Compound  Theory  Remark  Formation energy (against H2O(g), CH4(g) and H2(g)) [eV]
cyclo-C(O)CCCHCHCH adsorbed on Ir(100)  rev-vdW-DF2  this method missed its lab check  6.23